Calculated properties

According to r²SCAN+rVV10, C₂₀H₂₂AuF₆N₂O₆Sb (space group P1̄) has a mean Bader charge (N) of -1.34 e, a mean Bader charge (H) of 0.07 e, a mean Bader charge (Au) of 0.59 e, a mean Bader charge (Sb) of 3.39 e, a mean Bader charge (C) of 0.42 e and a mean Bader charge (O) of -1.16 e.
According to DFT-r2SCAN, ZnGeO3 (space group Pnma) has an electrons per atom (filled shells, Zn 3d) of 9.9, a band centre from the valence band top (filled shells, Zn 3d) of -4.24 eV, an electrons per atom (filled shells, Ge 4s) of 0.6, a band centre from the valence band top (filled shells, Ge 4s) of -8.01 eV, an electrons per atom (filled shells, Ge 4p) of 1.0 and a band centre from the valence band top (filled shells, Ge 4p) of -5.12 eV.